First-principles data

DFT (r2SCAN) gives a C dangling bond (backed by three Si, a C adatom over a second-layer C) with N in place of the C near the interface of SiO2 on the polar faces of 4H-SiC (0.4 Å deep in amorphous SiO<sub>2</sub> measured from interface 1, SiO<sub>2</sub> on the (0001) Si face of 4H-SiC) (remark: one site in one model; a metastable level in HSE06; includes a wider rearrangement of the stack; the carrier is trapped on other atoms nearby; the same calculation in HSE06 missed its lab check) a 0/-1 CTL referenced to the 4H-SiC VBM of 1.61 eV.